Calculated properties

monoclinic Zn2(BO3)(OH) (P2_1); DFT (r2SCAN); band center of the strongest IR absorption: 1254 cm⁻¹; IR intensity of the most intense mode: 1305 km/mol; total intensity of the IR-active modes: 4997 km/mol; maximum polar-mode LO frequency ωLO: 3554 cm⁻¹
α-zinc borate phosphate; DFT (r2SCAN) (remark: signs depend on the cell's orientation); d11: 3.6 pC/N; d12: 1.9 pC/N; d13: -4.1 pC/N; d15: -19.0 pC/N; d24: 11.0 pC/N; d26: -1.3 pC/N
tetragonal Cu3Ga3SiSe8 (P-4); DFT (r2SCAN); high-frequency dielectric constant: 8.30; ionic part of the relative permittivity: 2.32; refractive index (RI): 2.88; birefringence Δn: 0.005; sub-bandgap reflectance: 0.235; αe: 57.0 Å³ per formula unit
trigonal Ba2NiPtO6 (P-3m1), holes; r2SCAN+U with spin–orbit coupling (remark: The undoped crystal's own electrons and holes change the coefficient by 10 μV/K or more up to 10¹⁹ per cm³ at 900 K, and the second set's often at heavier doping and lower temperature too. Those values, of which some even have their sign reversed, hang on the gap, and on giving electrons and holes the same relaxation time. HSE06 gives these bands a gap of 2.47 eV; The holes are so heavy that they may hop rather than move in bands, which the calculation assumes); S at carrier concentration 1e+18 cm⁻³ and T = 600 K: 817 μV/K; S at carrier concentration 1e+19 cm⁻³ and T = 600 K: 620 μV/K; S at carrier concentration 1e+20 cm⁻³ and T = 600 K: 421 μV/K; S at carrier concentration 1e+21 cm⁻³ and T = 600 K: 222 μV/K
Sr2Cu(PO4)2 (C2/m), at 300 K; DFT (r2SCAN); ω at 50% κph accumulation (100 nm grains): 72 cm⁻¹; ω at 90% κph accumulation (100 nm grains): 241 cm⁻¹
double perovskite Sr2InSbO6, at 600 K; DFT (r2SCAN); phonon thermal conductivity along the a axis: 2.1 W/mK; lattice contribution to the b-axis thermal conductivity: 2.1 W/mK; lattice thermal conductivity along [001]: 2.2 W/mK
triclinic Ca3Mg2Fe(CO3)6 (P-1); r2SCAN+U and HSE06; high-frequency dielectric constant: 2.67; ionic part of the relative permittivity: 4.99; refractive index (RI): 1.64; birefringence Δn: 0.178; sub-bandgap reflectance: 0.058; αe: 27.6 Å³ per formula unit
monoclinic InAl2N3 (Cc); hybrid DFT (HSE06); high-frequency dielectric constant: 4.93; refractive index (RI): 2.22; birefringence Δn: 0.024; sub-bandgap reflectance: 0.144; αe: 9.67 Å³ per formula unit